Computed values

Calculations on Ir thermal ALD process Ir(CH2CHCH2)3/1,3-cyclohexadiene on Ir(111) (doses: 10 Pa for 2 s then 100 Pa for 10 s, with 5 s purges, chd: 1,3-cyclohexadiene) with a mean-field microkinetic model on optB88-vdW//rev-vdW-DF2 (worse than guessing on published processes) (remark: this model missed its lab check; the precursor already loosens a ligand as it lands; the model has no sink for the precursor's carbon, so any that stays limits growth; no growth of Ir, with solid C favoured; that may be false, as this functional puts deposition too far uphill; not yet steady) yield a net GPC (Ir, 100 °C) of 0.0099 atoms/nm².